Ge₇Si [P3m1] by MACE-MPA-0+D3(BJ) (machine-learned potential) => volume 22.5 Å³/atom
CuAgBr₂ [P3m1], under biaxial strain of +1.5% in the (0001) plane by GFN1-xTB (tight binding) => volume 28.1 Å³/atom
Al₆N₅P [P6̄m2] by PBE+D3(BJ) => volume 16.5 Å³/atom
ScInAlN3 [P4mm] by PET-OMat-S (machine-learned potential) => volume 11.2 Å³/atom